First-principles data

r2SCAN + one-dimensional multiphonon theory with HSE06 coupling run on rhombohedral LaAlO3 (space group R-3c), Fe on Al's site, net spin 3 μB at charge +2 and 2 μB at charge +1 (remark: the spin is unsure; such values missed their lab check badly, and real capture can be far faster) finished: direct multiphonon hole capture cross-section at room temperature, charge state +1 = 5.5e-18 cm²
optB88-vdW//rev-vdW-DF2 run on COH(ads) → OH(ads) + C(ads) on Al-terminated Ni2Al3(10-11) (remark: not checked against measurements) finished: reaction energy E_rxn, non-interacting separate adsorbates = -2.38 eV
r²SCAN run on Ni_i in Si-rich a-SiN:H with 13 at.% H, defect charge 0, energetically preferred site of each cell, arithmetic mean over cells (remark: not checked against measurements; the glass is a bond-switching model; the glass settled further in some cells) finished: heat of solution relative to bulk Ni = 0.79 eV, solution energy relative to an isolated Ni atom = -3.80 eV
r2SCAN+rVV10 run on Ge(111), with one H on each top Ge atom, etch step (*Ge)Ge(OH)3 + H(g) → *Ge• + GeH(OH)3(g) (H• breaking the last Ge-Ge back bond), 1.25 nm² cell (remark: this method missed its lab check on barriers; no saddle was found; semilocal DFT tends to lower or remove radicals' barriers) finished: forward activation energy, relative to the initial state (IS) = 0.00 eV, effective activation energy Ea,eff (largest uphill climb from any state to a later one, desorption included) = 0.35 eV
LDA run on rutile TiO2 with 2 In for Ti and 1 O vacancy in 24 formula units, lowest arrangement found, stress-free, space group P1, the ideal rutile cell's axes a ≤ b (remark: the same calculation in PBEsol on the r2SCAN+rVV10 structure missed its lab check; the rutile cell can't hold a distortion that may lower it) finished: aa component of the electronic dielectric tensor = 6.71, ε∞ (E ∥ b) = 6.74, high-frequency dielectric constant along c = 7.90
r²SCAN run on In-Ga-Zn oxide (amorphous, 3:2:1 metal atomic ratio), In atom (bonded to 6 O; 3.47 Å from the defect) at interstitial H (charge -1; as H on metal; nearest metals In at 1.8 Å, Ga at 2.4 Å, Ga at 2.9 Å, In at 2.9 Å and Zn at 3.0 Å) (remark: not checked against measurements; a learned potential made the glass; usually not the lowest form at this charge; without the cell's charged background, about 0.2 eV higher per unit of positive charge; with the core hole its sign may differ) finished: initial-state In 1s core-level binding energy shift relative to the In average in the defect-free film = -0.11 eV, ΔEB(In 1s, initial state) with respect to the same site in the defect-free cell = -0.02 eV
HSE run on alpha-Al2O3, F-on-O substitution neighboring a Ge-on-Al substitution, charge -1, spin 1/2, about C1 symmetry, nucleus: O with 4 Al at 1.88 to 1.96 Å, 2.91 Å from the atom with the most spin (remark: this charge is never the stable one) finished: p-orbital spin population in the atom's PAW sphere = 0.023 electrons
CCSD(T)//ωB97X-D3(BJ) run on protonolysis reaction TaH(CH3)2Cl2(g) + H2(g) → TaH2(CH3)Cl2(g) + CH4(g) (remark: the same calculation in ωB97M-V missed its lab check on activation energies; its basis overbinds saddles with such heavy atoms, so the barrier is probably too low) finished: ΔH‡ (298 K, singlet path, vs. separated reactants) = 87.7 kJ mol⁻¹
rev-vdW-DF2 run on sublimation Ga2(C5H10N)2(Me)4(s) → Ga2(C5H10N)2(Me)4(g) (C5H10N has SMILES [NH-]C1CCCC1), molecular crystal, space group P21, hypothetical packing copied from the Al analogue (remark: this method missed its lab check on differences between like compounds) finished: ZPE correction to the sublimation energy = -3.8 kJ mol⁻¹
HSE run on near-interface O interstitial in the o-Hf0.5Zr0.5O2(100)/a-SiO2 stack, depth of 4.4 Å in amorphous SiO2 from interface 1, 2 Si neighbor(s) in charge state 0, 2 Si neighbor(s) in charge state -2 (remark: one site in one model; the defect moves or rebonds away from this site; this method missed its lab check) finished: isotropic 17O hyperfine parameter at the most spin-polarized atom in charge state -1 = -44.8 MHz
HSE06-D3(BJ)//r2SCAN+rVV10 with a ωB97M-V cluster correction run on single-silanol-terminated (101) surface of α-cristobalite SiO2 with a hydroxyl density of 4.9 nm⁻², etch step (*NH)SiF3 + HF(g) + H2O(g) → *NH2 + H2O(g) + SiF4(g) (HF breaking the last Si-N back bond, with H2O as the proton's relay), 1.63 nm² surface cell (remark: r2SCAN+rVV10 missed its lab check on barriers; a lower path may exist; the reference surface relaxed to a lower form) finished: ΔE‡ measured from the separated reactants = -0.15 eV
ωB97M(2) with measured sublimation enthalpies run on reaction Rh(C2H4)2(acac)(g) + 3/14 CH3OH(g) → Rh(s) + 5/7 Hacac(g) + 17/7 C2H4(g) + 3/14 HCHO(g) + 4/7 CO(g), Hacac: acetylacetone (enol), acac: acetylacetonate (remark: the same calculation in ωB97M-V missed its lab check) finished: reaction enthalpy at 298 K = 0.85 eV